Calculated properties

We ran transition-state theory on RPBE//r²SCAN+rVV10 on the etch step (*Si)3SiH + CF2(g) → (*Si)2SiH-CF2-*Si (CF2 inserting into the Si-Si back bond) on Si(111) covered by 1 ML H (one per top Si atom) (simulation cell with a 1.15 nm² cross-section parallel to the surface) (remark: r2SCAN+rVV10 missed its lab check on barriers) and found that its log10 of the rate per empty site in s⁻¹ for gas-phase reactant at 1 Torr crossing the barrier at 25 °C is -15.9, its log10 of the rate per empty site in s⁻¹ for gas-phase reactant at 1 Torr crossing the barrier at 250 °C is -8.7 and its log10 of the rate per empty site in s⁻¹ for gas-phase reactant at 1 Torr crossing the barrier at 600 °C is -4.7. We ran transition-state theory on HSE06-D3(BJ)//r²SCAN+rVV10 on the etch step (*O)2Si(OH)2 + H3PO4(g) → (*O)Si(OH)2(OPO(OH)2) + *OH (H3PO4 breaking the Si-O back bond; once the site has reacted with 1 H2O) on OH-covered SiO2 (101) surface (α-cristobalite model) with 4.9 (Si-O)3Si-OH groups per nm² (simulation cell with a 1.63 nm² cross-section parallel to the surface) (remark: r2SCAN+rVV10 missed its lab check on barriers; a higher saddle may lie on the way; the saddle may be that of another motion) and found that its log10 of the rate per empty site in s⁻¹ for gas-phase reactant at 1 Torr crossing the barrier at 600 °C is -0.4, its log10 of the unimolecular rate constant in s⁻¹ at 25 °C, adsorbed state to transition state is -10.8, its log10 of the unimolecular rate constant in s⁻¹ at 250 °C, adsorbed state to transition state is -1.1 and its log10 of the unimolecular rate constant in s⁻¹ at 600 °C, adsorbed state to transition state is 4.1.